Simulation summary

According to rev-vdW-DF2, the bilayer with HfSe₂ below and SnSSe above, AbC AcB stacking, SnSSe layered S-Sn-Se from the bottom (stacking notation starts at the bottom, capitals mark anions, common in-plane lattice imposed on the layers) (remark: not checked against measurements; rough, as the gap is nearly or fully closed) has an electrostatic potential step (vacuum above minus below) of 302.6 mV, an interlayer shear mode of rigid layers of 15.6 cm-1 and an interlayer breathing mode of rigid layers of 29.3 cm-1.